crystal & symmetry & system & method & remark & formation energy with Fermi level in mid gap [eV] \\
\hline
pre-perovskite lead titanium oxide & I4/m & O self-interstitial, growth conditions most conducive to defect formation & r²SCAN with HSE06 band edges & further charges may be stable & 1.60 \\